Compound, Space group, Case, Functional, Remark, Result
LiNiP, P4/nmm, -, PBEsol+DMFT, -, maximum long-time d-shell magnetic moment in the paramagnetic phase 0.080 μ_B; highest instantaneous on-site magnetic moment of the d electrons 1.015 μ_B; quasiparticle mass enhancement 1/Z 1.206
triclinic WMo₂, P1̄, -1.5% biaxial strain in the (010) plane, PET-MAD-S 1.6 (machine-learned potential), without LO-TO splitting, highest optical phonon frequency at Γ 230 cm-1
trigonal Mg₂CdZn₃O₆, P3m1, +0.8% biaxial strain in the (10-10) plane, r2SCAN, without LO-TO splitting, highest optical phonon frequency at Γ 627 cm-1
BaCa3MgTe5, Cm, -, PBEsol, -, ρ_calc 4.759 g/cc; average nearest-neighbor distance 3.091 Å; cell parameter a 14.88 Å; b-axis length 4.470 Å; unit-cell parameter c 11.05 Å; lattice parameter β (conventional cell) 119.2 degrees
TiRuAs, P-62m, -, PET-OMat-S (machine-learned potential), -, V/N 15.2 Å^3/atom
tetragonal ordered Cs₂Sr₂As₀.₅P₀.₅Bi, I4mm, -, HSE06, -, E_f -0.83 eV/atom
tetragonal LaAuGa₂Al₄, P4/mmm, -, HSE06, without LO-TO splitting, highest optical phonon frequency at Γ 345 cm-1
hexagonal ScTi₅, P6̄2m, -, r2SCAN, -, E_f 0.03 eV/atom
cubic AgSn₂, Fm3̄m, +1.6% biaxial strain in the (111) plane, PET-OMAD-S (machine-learned potential), -, V/N 24.7 Å^3/atom
Al3PAsSb, P3m1, +1.6% biaxial strain in the (11-20) plane, r2SCAN, -, lowest optical-branch frequency at the BZ center (negative for an imaginary mode) 60.32 cm-1; lattice thermal conductivity (κxx + κyy + κzz)/3 at room temperature 34.92 W/m·K; 300 K lattice thermal conductivity (LTC) transverse to the c axis 40.69 W/m·K; c-axis lattice thermal conductivity at room temperature 23.38 W/m·K; orientation-averaged phonon thermal conductivity at room temperature for isotopically pure material 35.64 W/m·K
tetragonal ZnCuTeF, P4/nmm, -, PET-MAD-S 1.6 (machine-learned potential), without LO-TO splitting, highest optical phonon frequency at Γ 305 cm-1
trigonal Ga₃Al₂BN₆, P3m1, -, HSE06, -, ρ_calc 4.882 g/cc; average nearest-neighbor distance 1.825 Å; cell parameter a 3.063 Å; unit-cell parameter c 14.98 Å; avg. 1NN shell distance (N site) 1.872 Å
trigonal ordered Hg₀.₂₅Cd₀.₇₅S₀.₅Te₀.₅, P3m1, -, r2SCAN, -, lowest optical-branch frequency at the BZ center (negative for an imaginary mode) 18.54 cm-1
Hg3ZnS2Se2, Cmm2, -, r2SCAN, -, E_f -0.40 eV/atom
rhombohedral Ti₃Mo₃PdAl, R3, -, PBEsol, doubtful, "ρab (phonon-limited, 300 K) 205.7 μΩ cm; c-axis ρe-ph at room temperature 181.5 μΩ cm; electron-phonon interaction constant lambda 0.811; mean free path le of conduction electrons at room temperature 1.120 nm"
LuCuOS, Cmme, -, HSE06, -, V/N 15.8 Å^3/atom
hexagonal Mn₅Fe, P6̄2m, +3.38% shear strain between [11-20] and [1-100], MEAM (force field), without LO-TO splitting, highest optical phonon frequency at Γ 238 cm-1
rhombohedral RbNbCl₆, R3̄, at 8 GPa, PBEsol, -, εs 9.7
rhombohedral Ba₃Be₃AsP₂H₃, R3, -, HSE06, doubtful: it includes the strain energy of another functional's geometry, ΔH_mix relative to BaBePH (P3m1) and BaBeAsH (P3m1) 0.043 meV/atom
KYLuF7, Amm2, -, HSE12, -, calculated Eg^dir 9.244 eV
rhombohedral LiFeTi₂O₆, R3, -, vdW-DF-cx+U, not the ground state; doubtful, CBM effective mass 3.44 m₀
monoclinic Tl₂PbI₄, C2/m, -, PET-OMat-S (machine-learned potential), -, E_f -0.78 eV/atom
monoclinic ordered CdS₀.₇₅Te₀.₁₂₅Se₀.₁₂₅, Pm, -, r2SCAN, without LO-TO splitting, highest optical phonon frequency at Γ 286 cm-1
cubic SrLaInSn, F4̄3m, -, r2SCAN, -, V/N 31.9 Å^3/atom
SrTe, F-43m, -, r2SCAN, -, V/N 51.8 Å^3/atom
tetragonal CuNi₂Co₃, P4/mmm, -, MACE-MPA-0 (machine-learned potential), -, stiffness matrix element C44 131.4 GPa; Poisson's ratio (Hill) 0.294; longitudinal sound velocity vl (polycrystalline) 6.136 km s⁻¹; polycrystalline transverse sound velocity 3.312 km s⁻¹; θD from the mean sound velocity 493.2 K
tetragonal Sr₂TiNbO₆, I4/m, -, PBEsol, -, V/N 12.3 Å^3/atom
Sc4PAsBi2, P2/m, at 0.5 GPa, r2SCAN, without LO-TO splitting, highest optical phonon frequency at Γ 283 cm-1
monoclinic AuAlS₂, C2/c, -0.75% biaxial strain in the (001) plane, r2SCAN, -, εs 11.4
orthorhombic ordered Cs₀.₅Rb₀.₅Li₂As₀.₅P₀.₅, Pmm2, -, LDA, -, calculated Eg^dir 0.788 eV
rhombohedral Mg₄PdAg₂, R3̄m, -, r2SCAN+SOC, -, electronic density of states near the Fermi level (within about 0.2 eV) 0.354 states/eV per atom
tetragonal Ca₂LaY, P4mm, -, r2SCAN, -, in-plane ρ0 × λ (⊥ c) 23.76 10⁻¹⁶ Ω m²; ρ0 × λ (∥ c) 32.49 10⁻¹⁶ Ω m²